First-principles data

rev-vdW-DF2 predicts that the reaction H2* + Cl* → HCl* + H* on Si-terminated IrSi(011) (axes b < a < c) precovered with 8.9 Cl per nm² (in-plane cell area 1.57 nm²) has a H-H distance in the transition state (breaking bond) of 1.25 Å, a H-Cl distance in the transition state (forming bond) of 1.49 Å, a magnitude of the transition state's imaginary frequency (rigid slab) of 790 cm-1, a net Bader charge on the adsorbate in the transition state of -0.11 e and a zero-point correction to the forward barrier of -0.10 eV.